Calculated properties

Calculations on the band of the Zr-O stretch of O bonded to Hf and Zr (mixed with the skeletal bend at Hf bonded to five O; skeletal bend at Zr bonded to three Cl and two O; one mode per cell) at the reacting site after the step Hf-O-H* + ZrCl4 → Hf-O-ZrCl3* + HCl (earlier: HfCl4 binds at O-H and loses Cl as HCl, then H2O replaces the grafted group's Cl with OH, releasing HCl (three times)) on α-cristobalite SiO2(101) with a single-silanol density of 4.9 nm⁻² (A_cell = 1.6 nm²) with rev-vdW-DF2 (remark: not checked against measurements; the product may have lower forms; less sure, as it couples to atoms that were held) yield an infrared intensity (per cell, field normal to the surface) of 21 km/mol.
With rev-vdW-DF2, we obtain for the band of the rock of CH3 bonded to Si (mixed with the wag of SiH2 bonded to C and Ge; the higher in wavenumber of 2 such; 2 modes per cell) at the reacting site after the step SiH3CH3(g) → SiH2CH3* + H* (at the two atoms of one dimer (bare Ge and bare Ge)) on otherwise H-covered Si(001)-2×1 (2.4 nm² cell) (remark: not checked against measurements; the product may have lower forms) an infrared intensity (per cell, field normal to the surface) of 91 km/mol.